Simulation summary

We ran r2SCAN + SOC on holes in ScInTe3 (Cmc21) (remark: The undoped crystal's own electrons and holes change the coefficient by 10 μV/K or more up to 10¹⁸ per cm³ at 600 K and up to 10¹⁹ at 900 K, and the second set's often at heavier doping and lower temperature too. Those values hang on the gap, and on giving electrons and holes the same relaxation time. r2SCAN usually makes a gap too narrow. HSE06 gives these bands a gap of 0.86 eV) and found that its Seebeck coefficient S at T = 600 K and doping concentration 1e+18 cm⁻³ is 332 μV/K, its Seebeck coefficient S at T = 600 K and doping concentration 1e+19 cm⁻³ is 290 μV/K, its Seebeck coefficient S at T = 600 K and doping concentration 1e+20 cm⁻³ is 141 μV/K and its Seebeck coefficient S at T = 600 K and doping concentration 1e+21 cm⁻³ is 38 μV/K.
We ran r2SCAN+rVV10 on BiSe2 (C2/m) (remark: without LO-TO splitting) and found that its highest optical phonon frequency at Γ is 243 cm-1.
We ran DFT-r2SCAN on CaZrGeO5 (P-1) (at 300 K) and found that its phonon frequency below which 50% of the heat is carried is 77 cm-1 and its phonon frequency below which 90% of the heat is carried is 490 cm-1.
We ran DFT-r2SCAN on monoclinic samarium oxide and found that its mean on-site force constant Φii of Sm is 236 N/m and its mean on-site force constant Φii of O is 151 N/m.
We ran DFT-r2SCAN on BaGaAsO (P63mc) and found that its phonon cut-off frequency ν_max is 637 cm-1, its first moment of the normalized phonon density of states is 201 cm-1, its θD (from mean phonon frequency) is 385 K, its max. phononic bandgap width is 170 cm-1, its zero-point energy (ZPE) is 37.3 meV/atom and its specific heat cv at 298 K is 0.303 J/(g K).
We ran DFT-r2SCAN on Al₂Ge₂O₇ (C2/c) and found that its root-mean-square displacement of aluminum atoms along a at 298 K is 0.068 Å, its r.m.s. amplitude of vibration of aluminum parallel to the b axis at 298 K is 0.062 Å, its Al c-axis RMS displacement at 298 K is 0.065 Å, its root-mean-square displacement of germanium atoms along a at 298 K is 0.066 Å, its r.m.s. amplitude of vibration of germanium parallel to the b axis at 298 K is 0.067 Å and its Ge c-axis RMS displacement at 298 K is 0.058 Å.
We ran HSE06 + SOC on electrons in zinc-blende AlP (F-43m) and found that its Seebeck coefficient S at T = 600 K and doping concentration 1e+18 cm⁻³ is -546 μV/K, its Seebeck coefficient S at T = 600 K and doping concentration 1e+19 cm⁻³ is -350 μV/K, its Seebeck coefficient S at T = 600 K and doping concentration 1e+20 cm⁻³ is -166 μV/K and its Seebeck coefficient S at T = 600 K and doping concentration 1e+21 cm⁻³ is -54 μV/K.
We ran DFT-r2SCAN on PtK₂S₂ (Immm) and found that its root-mean-square displacement of potassium atoms along a at 298 K is 0.130 Å, its r.m.s. amplitude of vibration of potassium parallel to the b axis at 298 K is 0.148 Å, its K c-axis RMS displacement at 298 K is 0.126 Å, its root-mean-square displacement of platinum atoms along a at 298 K is 0.073 Å, its r.m.s. amplitude of vibration of platinum parallel to the b axis at 298 K is 0.098 Å and its Pt c-axis RMS displacement at 298 K is 0.099 Å.
When Mg2Ni2Ta2O9 (P-3c1) is calculated with r2SCAN+U, the formation energy from the elements is -2.67 eV/atom.
We ran r2SCAN+U on Cr₃FeZn₂O₈ (R3̄m) and found that its E_above_hull is 1 meV/atom and its D_calc is 5.35 g/cm³.
We ran r2SCAN + SOC on mobile holes (h⁺) in In₃TlS₅ (C2/m) and found that its Seebeck coefficient S at T = 900 K and doping concentration 1e+18 cm⁻³ is 772 μV/K, its Seebeck coefficient S at T = 900 K and doping concentration 1e+19 cm⁻³ is 574 μV/K, its Seebeck coefficient S at T = 900 K and doping concentration 1e+20 cm⁻³ is 377 μV/K and its Seebeck coefficient S at T = 900 K and doping concentration 1e+21 cm⁻³ is 197 μV/K.
When SnPb₃Te₄ (P4/mmm) is calculated with HSE06 + SOC, the Seebeck coefficient S (undoped, DOS scattering, 300 K) is -58 μV/K, the Seebeck coefficient S (undoped, DOS scattering, 600 K) is -59 μV/K and the Seebeck coefficient S (undoped, DOS scattering, 900 K) is -55 μV/K.
When Sn₂MgLa (I4̄2m) is calculated with HSE06 + SOC, the intrinsic σ/τ at 300 K is 67 ×10¹⁸ per Ω m s, the intrinsic σ/τ at 600 K is 69 ×10¹⁸ per Ω m s and the intrinsic σ/τ at 900 K is 72 ×10¹⁸ per Ω m s.
When SrBa₂O₃ (Immm) is calculated with DFT-r2SCAN, the percent change in lattice parameter a per 1% change in volume is 0.34, the axial strain εb (%) at a volume strain of 1% is 0.34 and the percent c-axis strain at 1% volumetric strain is 0.32.
We ran DFT-r2SCAN on ordered Cd₀.₂₅Zn₀.₇₅Se (P4̄3m) and found that its thermal-expansion term (dE_g/dT)_TE at 300 K is -0.07 meV/K, its band gap shift due to zero-point lattice expansion is -14 meV and its ΔEg(300 K) from thermal expansion (incl. zero-point) is -26 meV.
We ran DFT-r2SCAN on yttrium scandate (R3̄) (calculated at 600 K) and found that its single-grain lattice thermal conductivity κl (a axis, 100 nm grain) is 3.5 W m-1 K-1, its lattice thermal conductivity along the b axis within a single 100 nm grain is 3.5 W m-1 K-1 and its c-axis κph within one 100 nm crystallite is 3.2 W m-1 K-1.
We ran DFT-r2SCAN on BaMgSi (Pnma) (at 600 K) and found that its phonon frequency below which 50% of the heat is carried is 43 cm-1 and its phonon frequency below which 90% of the heat is carried is 151 cm-1.
When NiSrGe₂ (Cmcm) is calculated with DFT-r2SCAN, the plasma frequency is 4.5 eV, the vF,rms is 0.54 ×10⁶ m/s, the D(EF) including both spins is 0.54 per eV per atom, the total e–ph coupling constant is 0.47, the transport EPC parameter is 0.51 and the phonon energy at which the cumulative transport electron-phonon coupling reaches half its total is 14 meV.
When SrCd2As2 (P-3m1) (at 300 K) is calculated with r2SCAN+rVV10, the ω at 50% κph accumulation (100 nm grains) is 49 cm-1 and the ω at 90% κph accumulation (100 nm grains) is 109 cm-1.
We ran r2SCAN + SOC on negative charge carriers (e⁻) in strontium sulfoapatite (Sr₁₀P₆O₂₄S) and found that its Seebeck coefficient S at T = 600 K and doping concentration 1e+18 cm⁻³ is -580 μV/K, its Seebeck coefficient S at T = 600 K and doping concentration 1e+19 cm⁻³ is -383 μV/K, its Seebeck coefficient S at T = 600 K and doping concentration 1e+20 cm⁻³ is -198 μV/K and its Seebeck coefficient S at T = 600 K and doping concentration 1e+21 cm⁻³ is -52 μV/K.
When holes in ZrSn2O6 (P-31m) is calculated with HSE06 + SOC, the maximum PF/τ at 300 K is 29 ×10¹⁰ W/(m K² s), the maximum PF/τ at 600 K is 50 ×10¹⁰ W/(m K² s) and the maximum PF/τ at 900 K is 55 ×10¹⁰ W/(m K² s).
We ran r2SCAN+rVV10 and r2SCAN on TaK₇As₄ (Pmn2₁) and found that its ν of the strongest IR band is 213 cm-1, its integrated molar absorption coefficient of the strongest IR band is 300 km/mol, its total IR intensity is 1791 km/mol and its wavenumber of the highest-lying longitudinal polar phonon is 253 cm-1.
When SrMg₃C₄O₁₂ (R32) is calculated with DFT-r2SCAN, the atomic volume is 10.5 Å³/atom.
When alpha-samarium metaborate (calculated at 300 K) is calculated with DFT-r2SCAN, the ω at 50% κph accumulation (100 nm grains) is 113 cm-1 and the ω at 90% κph accumulation (100 nm grains) is 653 cm-1.